Computed values

When KLiAgVO4 [I-4] is calculated with LAK (remark: doubtful: it includes the strain energy of another functional's geometry), the mixing enthalpy with respect to I-42m KAg2VO4 and I-42m KLi2VO4 is -19.65 meV atom⁻¹. We ran r2SCAN meta-GGA on a Mn3Ga2Al(100) slab [Cmmm] (7.6 Å thick film) and found that its net magnetization is 1.71 μB/atom. When carbon dioxide [C2] is calculated with r2SCAN meta-GGA, the average distance from C to its 4 nearest neighbors is 1.395 angstrom. We ran r2SCAN+SOC on a ZrTiSn(10-10) slab [P-62m] (6.4 Å thick film) and found that its DOS within ~0.2 eV of EF is 1.632 states/eV per atom. When Sc5Pd4Al [P4/mmm] is calculated with r2SCAN meta-GGA, the atomic volume is 18.2 Å³/atom. When ThPbI6 [P-31c] is calculated with revM06, the computed band gap is 4.61 eV. We ran DFT (PBEsol) on Hf2MnCo3 [R-3m] and found that its atomic volume is 13.2 Å³/atom. When the (110) surface of Fe4Co3Pd [I41/amd] (4.1 Å film) is calculated with DFT (PBEsol), the net magnetization is 2.14 μB/atom. We ran MS1 on Cd substituting for Mg (next to 9 Mg and 3 Zr) in Mg3Zr2 [R-3m] (16.7% Cd) and found that its DOS within ~0.4 eV of EF is 0.697 states/eV per atom. When Na2TeF6 [P312] is calculated with DFT (PBEsol) (remark: doubtful), the mean nearest-neighbour (NN) spacing is 2.141 angstrom, the cell parameter a is 5.780 angstrom and the c-axis lattice parameter is 4.776 angstrom. When a Rb2VF2Cl4(110) slab [C2/m] (5.6 Å thick film) is calculated with LDA+U (remark: doubtful: it includes the strain energy of another functional's geometry), the surface formation energy is 0.13 J m⁻². When a LaYCo2(010) slab [Amm2] (6.0 Å thick film) is calculated with optB86b-vdW, the WF is 3.31 eV.